DFT results

When an arsenic dopant on a germanium site in GeBiTe3 in P-1 (site fraction 1/6) is calculated with HSE06 hybrid DFT (remark: doubtful: it includes the strain energy of another functional's geometry), the energy of substitution is -0.11 eV.
We ran r2SCAN meta-GGA on a phosphorus dopant on a nitrogen site (site 2 of 3) in Nb3CN2 in P-6m2 (site fraction 1/16) and found that its energy of substitution is 2.76 eV.
We ran r²SCAN+SOC on a copper dopant on a silver site (site 2 of 2) in Ag3SnSe4 in I-42m (site fraction 1/12) (remark: doubtful: it includes the strain energy of another functional's geometry) and found that its energy of substitution is -0.30 eV.
When a bromine dopant on a tellurium site (site 3 of 3) in Au2GaTe3 in Cc (site fraction 1/18) is calculated with optB88-vdW (remark: doubtful: it includes the strain energy of another functional's geometry), the energy of substitution is -0.72 eV.